Simulation summary

SrGa2N2 (space group R-3m) / derived from AMSET without the carriers' screening of phonons (r2SCAN's bands fitted to HSE06's, with spin-orbit coupling), and from the phonons' Boltzmann equation (r2SCAN) / figure of merit zT at room temperature and optimal hole doping, with κ_l from first principles 0.0119
MgHgSe2 (space group I-42d), temperature: 300 / derived from AMSET without the carriers' screening of phonons (r2SCAN's bands fitted to HSE06's, with spin-orbit coupling), and from the phonons' Boltzmann equation (r2SCAN+rVV10) / figure of merit zT at room temperature and optimal hole doping, with κ_l from first principles 0.1601
MgIn2N2 (space group R-3m) / derived from AMSET without the carriers' screening of phonons (r2SCAN's bands fitted to HSE06's, with spin-orbit coupling), and from the phonons' Boltzmann equation (r2SCAN) / figure of merit zT at room temperature and optimal hole doping, with κ_l from first principles 0.071
stannite Cu2CdSiTe4 (space group I-42m) / derived from AMSET without the carriers' screening of phonons (r2SCAN's bands fitted to HSE06's, with spin-orbit coupling), and from the phonons' Boltzmann equation (r2SCAN+rVV10) / figure of merit zT at room temperature and optimal hole doping, with κ_l from first principles 0.08
MgZnS2 (space group P-4m2) / derived from AMSET without the carriers' screening of phonons (r2SCAN's bands fitted to HSE06's, with spin-orbit coupling), and from the phonons' Boltzmann equation (r2SCAN+rVV10) / figure of merit zT at room temperature and optimal hole doping, with κ_l from first principles 0.0118
CuBe2GaTe4 (space group I-4), temperature: 300 / derived from AMSET without the carriers' screening of phonons (r2SCAN's bands fitted to HSE06's, with spin-orbit coupling), and from the phonons' Boltzmann equation (r2SCAN+rVV10) / figure of merit zT at room temperature and optimal hole doping, with κ_l from first principles 0.0215
Cu2CdSiSe3S (space group Cm) / derived from AMSET without the carriers' screening of phonons (r2SCAN's bands fitted to HSE06's, with spin-orbit coupling), and from the phonons' Boltzmann equation (r2SCAN) / figure of merit zT at room temperature and optimal hole doping, with κ_l from first principles 0.077